Within DD-PBE0 + transition-state theory with r²SCAN prefactors, interstitial H in amorphous InGaZnO4 of low density (4.75 g/cm³) (mean over samples) (remark: a learned potential made the glass; the activation energy is too high, to judge by measurements) is found to have a log10 of the defect's diffusivity in cm²/s (charge +1, at 100 °C) of -21.1, a log10 of the defect's diffusivity in cm²/s (charge +1, at 200 °C) of -17.0, a log10 of the defect's diffusivity in cm²/s (charge +1, at 300 °C) of -14.3 and a log10 of the defect's diffusivity in cm²/s (charge +1, at 400 °C) of -12.4. hydrogen interstitial defect in a-In-Zn-O, In/Zn = 5/1 (174-atom sample no. 3) was studied in DD-PBE0 + transition-state theory with r²SCAN prefactors (remark: a learned potential made the glass; the activation energy is too high, to judge by measurements; corrected for the glass's own relaxation), where its log10 of the defect's diffusivity in cm²/s (at 400 °C, Fermi level at the conduction band minimum, with trapping at charge -1) equals -9.3.